interface between SiO2 and Si(001), Si dangling bond (backed by three Si, a model of the Pb1 centre) near the interface, 0.6 Å into the Si from interface 2, total charge 0, reaction: Si-H + H′2 → Si-H′ + HH′ by r2SCAN (remark: one path at one site in one model; the same calculation in HSE06 missed its lab check) -> ETS − EIS 2.51 eV, activation energy of the reverse reaction 2.70 eV, reaction energy -0.19 eV
Si_3≡Si• defect near the interface of SiO2 on Si-strained Si0.75Ge0.25(001), 0.8 Å into the Si0.75Ge0.25 from interface 2, total charge 0, reaction: Si-H → H in one of that atom's back bonds by HISS (remark: one path at one site in one model; the same calculation in HSE06 missed its lab check) -> ETS − EIS 1.88 eV, activation energy of the reverse reaction 0.37 eV, reaction energy 1.51 eV
a C dangling bond (backed by three Si, a C adatom over a second-layer C) near the interface of nitrided SiO2 on the polar faces of 4H-SiC, 0.5 Å into the amorphous SiO2 from interface 1, the Si face, (0001), of 4H-SiC against nitrided SiO2, total charge +1, reaction: C-H + H in a bond of the channel → bare C + H2 by HISS (remark: one path at one site in one model; the bonds that change differ from those named; an end point may not be fully relaxed; more than one step, with one saddle converged; the same calculation in HSE06 missed its lab check) -> ETS − EIS 1.50 eV